Ag5BrI4 in I4/mmm
functional: DFT-r2SCAN
lowest zone-center optical phonon frequency (negative if imaginary): 16.80 cm^-1
orientationally averaged electronic relative permittivity ε_r,∞: 6.201
mean long-wavelength refractive index: 2.490

SrGaP in P4/nmm
functional: DFT-PBEsol
lowest zone-center optical phonon frequency (negative if imaginary): -51.88 cm^-1

Cu2Al in P21/m
functional: DFT-r2SCAN
lowest zone-center optical phonon frequency (negative if imaginary): 69.68 cm^-1

Sc2CSb in P63/mmc
functional: DFT-r2SCAN
lowest zone-center optical phonon frequency (negative if imaginary): 60.91 cm^-1